CH3 adsorbed on Ir(211) precovered with 1.6 (MeCp) per nm², 1.82 nm² cell by rev-vdW-DF2 -> shortest bond from adsorbate C to surface Ir 2.10 Å, shortest bond from adsorbate H to surface Ir 1.88 Å, longest C-H bond length within the adsorbate 1.19 Å